We ran DFT (r2SCAN) on NiBaS2 (Cmcm) and found that its elastic constant C11 is 91.6 GPa, its elastic constant C12 is 31.9 GPa, its elastic constant C13 is 26.4 GPa, its elastic constant C22 is 96.5 GPa, its elastic constant C23 is 30.8 GPa and its elastic constant C33 is 77.9 GPa. We ran hybrid DFT (HSE06) on WTaCoO6 (P42nm) and found that its theoretical direct gap Eg^dir is 1.65 eV.